Simulation summary

[r2SCAN meta-GGA] Sc₃Zn₄Al₂ (space group No. 12): worst-axis resistivity scaling figure of merit ρ0 × λ = 18.3 ×10⁻¹⁶ Ω m², spin polarization of the current = -4 %
[r2SCAN meta-GGA] Zr₂PdZn₆ (space group No. 164): worst-axis resistivity scaling figure of merit ρ0 × λ = 20.5 ×10⁻¹⁶ Ω m²
[r2SCAN meta-GGA] MgPd₂As (space group No. 63): worst-axis resistivity scaling figure of merit ρ0 × λ = 22.5 ×10⁻¹⁶ Ω m²
[r2SCAN meta-GGA] Sc3ZnC (space group Imma): worst-axis resistivity scaling figure of merit ρ0 × λ = 34.0 ×10⁻¹⁶ Ω m²
[r2SCAN meta-GGA] La₅Pt₂ (space group No. 15): worst-axis resistivity scaling figure of merit ρ0 × λ = 33.8 ×10⁻¹⁶ Ω m², spin polarization of the current = 10 %
[r2SCAN meta-GGA] PdPtSb (space group P4/nmm): worst-axis resistivity scaling figure of merit ρ0 × λ = 11.4 ×10⁻¹⁶ Ω m²
[r2SCAN meta-GGA] V₆CrFe₅ (space group No. 71): worst-axis resistivity scaling figure of merit ρ0 × λ = 15.3 ×10⁻¹⁶ Ω m², spin polarization of the current = 45 %
[r2SCAN meta-GGA] NiAl2Si (space group Pnma): worst-axis resistivity scaling figure of merit ρ0 × λ = 20.6 ×10⁻¹⁶ Ω m²
[r2SCAN meta-GGA] ZrIrSn (space group No. 189): worst-axis resistivity scaling figure of merit ρ0 × λ = 382 ×10⁻¹⁶ Ω m²
[r2SCAN meta-GGA] YSc₄Al₂ (space group No. 166): worst-axis resistivity scaling figure of merit ρ0 × λ = 59.6 ×10⁻¹⁶ Ω m²
[r2SCAN meta-GGA] Sr₃Pd₇Cu₂ (space group No. 166): worst-axis resistivity scaling figure of merit ρ0 × λ = 38.4 ×10⁻¹⁶ Ω m²
[r2SCAN meta-GGA] BaMg₃Au₂ (space group No. 191): worst-axis resistivity scaling figure of merit ρ0 × λ = 32.1 ×10⁻¹⁶ Ω m²